Computed values

Crystal, Symmetry, Functional, Heat of formation [eV per atom]
ZrNi3Ga2, "P63/mmc, #194", DFT (r2SCAN), -0.54
Na25ZrNb7O32, "P1, #1", DFT (r2SCAN), -2.41
Ni5Ge2Bi, "P63/mmc, #194", r2SCAN+rVV10, -0.16
CsHf4N5, "R-3m, #166", DFT (r2SCAN), -1.62
BaPd4AlSi2, P4/mmm, DFT (r2SCAN), -0.67
Pt2Nb11N10, "P3m1, #156", DFT (r2SCAN), -1.14
Li2CuVS4, "I-42m, #121", DFT (r2SCAN), -1.03
Ti3MoN4, "I4/mmm, #139", DFT (r2SCAN), -1.51
Mn2Fe3Si5, "P4/mnc, #128", DFT (r2SCAN), -0.12
CsPd2Te3, "R-3m, #166", r2SCAN+rVV10, -0.64
GdAg14Cd6InSn6Te14Se14, "C2, #5", r2SCAN+rVV10, -0.35
Ba4Sr5Mn8TiO27, "R-3m, #166", DFT (r2SCAN), -2.67